First-principles data

A slab model of the (110) surface of Zr₂NbIn (approx. thickness 12 Å, Pb instead of the outermost In) was studied in r2SCAN meta-GGA, where its electron work function equals 4.30 eV.

A slab model of the (101̄0) surface of CoNiGe (thickness t ≈ 11 Å (ordered-cell indices), Ir substitution at the outermost Co sites) was studied in BEEF-vdW (remark: doubtful), where its electron work function equals 5.26 eV.

the (101̄0) CoPt₂Ni₃ surface in P3̄m1 (6.8 Å thick film) was studied in HSE12s, where its electron work function equals 4.71 eV.

the (110) Pt₂PdCu₃ surface in P4/mmm (7.7 Å thick film) was studied in MS-B86bl, where its electron work function equals 5.05 eV.

the (110) RuRhAlSi surface in F4̄3m (10.4 Å thick film) was studied in DFT-LDA, where its electron work function equals 5.15 eV.

Within HSE06 hybrid DFT, a slab model of the (100) surface of TiIrAl₂ (approx. thickness 8 Å, Pt instead of the outermost Al) is found to have an electron work function of 4.59 eV.

Within optB88-vdW, the (110) D03 Ta₃W surface (4.6 Å thick film) is found to have an electron work function of 4.83 eV.

The (110) surface of Nb3Cr in Fm-3m (4.5 Å film) was studied in SOGGA, where its electron work function equals 4.40 eV.